ordered Sn0.5Ge0.5O2 in Cmmm, no. 65, under biaxial strain of +2% in the (001) plane; PBEsol; mean atomic volume 11.1 Å^3/atom